Simulation summary

compound & symmetry & theory & result \\
\hline
BaB2Se6 & Cmce & DFT (r2SCAN) & mean Bader charge (Ba) 1.54 e; mean Bader charge (B) 0.88 e; mean Bader charge (Se) -0.55 e \\
Y$_4$GaSn & C2/c, No. 15 & DFT (r2SCAN) & mean Bader charge (Y) 1.17 e; mean Bader charge (Ga) -2.23 e; mean Bader charge (Sn) -2.43 e \\
Li$_2$ScTiO$_4$ & Imm2, No. 44 & r2SCAN+U & mean Bader charge (Li) 0.90 e; mean Bader charge (Sc) 2.04 e; mean Bader charge (Ti) 2.03 e; mean Bader charge (O) -1.47 e \\
Ta$_2$MnPd$_8$ & C2/m, No. 12 & DFT (r2SCAN) & mean Bader charge (Ta) 1.56 e; mean Bader charge (Mn) 0.93 e; mean Bader charge (Pd) -0.51 e \\
RuPO$_4$ & Cmcm, No. 63 & DFT (r2SCAN) & mean Bader charge (Ru) 1.68 e; mean Bader charge (P) 3.86 e; mean Bader charge (O) -1.38 e \\
gallium orthotantalate & C2/m, No. 12 & DFT (r2SCAN) & mean Bader charge (Ga) 2.05 e; mean Bader charge (Ta) 2.99 e; mean Bader charge (O) -1.26 e \\
NH$_4$Te$_2$·NH$_3$ & P1, No. 1 & r2SCAN+rVV10 & mean Bader charge (N) -1.18 e; mean Bader charge (H) 0.44 e; mean Bader charge (Te) -0.34 e \\
Cs2NiCl6 & Fm-3m & r2SCAN+U+rVV10 & mean Bader charge (Cs) 0.87 e; mean Bader charge (Ni) 1.14 e; mean Bader charge (Cl) -0.48 e \\
CaMgAu$_4$Zn$_2$ & R$\bar{3}$m, No. 166 & DFT (r2SCAN) & mean Bader charge (Ca) 1.45 e; mean Bader charge (Mg) 1.63 e; mean Bader charge (Au) -1.00 e; mean Bader charge (Zn) 0.46 e \\
LaSbSe & P4/nmm & r2SCAN+rVV10 & mean Bader charge (La) 1.74 e; mean Bader charge (Sb) -0.48 e; mean Bader charge (Se) -1.25 e \\
CaPd$_5$In$_2$ & Immm, No. 71 & DFT (r2SCAN) & mean Bader charge (Ca) 1.36 e; mean Bader charge (Pd) -0.54 e; mean Bader charge (In) 0.67 e \\
C$_4$H$_2$Cl$_2$N$_4$O$_3$ & P2$_1$/c, No. 14 & r2SCAN+rVV10 & mean Bader charge (C) 0.77 e; mean Bader charge (H) 0.63 e; mean Bader charge (O) -0.60 e; mean Bader charge (N) -0.55 e; mean Bader charge (Cl) -0.15 e \\
CaPd4Au8 & I4/mmm & DFT (r2SCAN) & mean Bader charge (Ca) 1.54 e; mean Bader charge (Pd) -0.02 e; mean Bader charge (Au) -0.18 e \\
RuZn8 & I4/mmm & DFT (r2SCAN) & mean Bader charge (Ru) -0.58 e; mean Bader charge (Zn) 0.07 e \\
ScZr$_2$NiCu$_2$Al$_3$ & Amm2, No. 38 & DFT (r2SCAN) & mean Bader charge (Sc) 1.55 e; mean Bader charge (Zr) 1.44 e; mean Bader charge (Ni) -2.96 e; mean Bader charge (Cu) -2.14 e; mean Bader charge (Al) 0.94 e \\
Ge$_2$OF$_4$ & Cc, No. 9 & r2SCAN+rVV10 & mean Bader charge (Ge) 2.08 e; mean Bader charge (O) -1.24 e; mean Bader charge (F) -0.73 e \\